Y2Zn2Pb [P4/mbm] was studied in DFT-PBEsol, where its formation energy equals -0.45 eV/atom.

Within DFT (LDA), a slab model of the (100) surface of YMnSiN (about 7 Å thick (on the ordered crystal's own axes), with Fe for the outermost Mn) is found to have a density of states within about 0.2 eV of the Fermi level of 0.504 states/eV per atom, a spin polarisation near the Fermi level of -25.74 % and a largest spin moment on one atom of 1.895 μB.

Within DFT-r2SCAN, a (001)-oriented surface of HfTi2Sb [Cmcm] (5.9 Å film) is found to have a work function of 3.91 eV.

Zn at the Tl position (ZnTl) (4-fold site) in tetragonal TlS [I4/mcm] (1 in 16) was studied in DFT-r2SCAN, where its computed widest gap near the Fermi level equals 0.659 eV and its computed gap between filled and empty levels equals 0.000 eV. In experiments on undoped TlS (I4/mcm), the band gap is 0.9 eV.